- K2MgSiO4 (space group Pca2_1, no. 29), (1 0 0) face: r²SCAN surface energy 0.9 J/m2
- Ag3BiTe4 (space group C2/m, no. 12), (1 1 1) face: r2SCAN+rVV10 surface energy 0.5 J/m2
- Pr2Ir3Al (space group R-3m, no. 166), (01-15) face: r²SCAN surface energy 1.6 J/m2
- LaAuS2 (space group Pbcm, no. 57), (1 1 0) face: r²SCAN ionization potential 5.7 eV
- ZnGeTeO6 (space group P321, no. 150), (10-10) face: r²SCAN surface energy 1.3 J/m2
- PbTi2O6 (space group C2/m): py-sc-fermi, on r2SCAN's energies with HSE06's band edges Fermi level at 300 K, above the valence-band top 1.41 eV, log10 of the dissolved acceptor atoms per cm³ 20.0
- Co16Ru47Ga (space group Cm, no. 8): r²SCAN largest atomic moment 1.37 μB, magnetisation 0.00 T, size of the spin polarisation at Fermi level 0.00 %
- ScSbS3 (space group R3m), (01-18) surface: r2SCAN+rVV10 surface energy 0.5 J/m2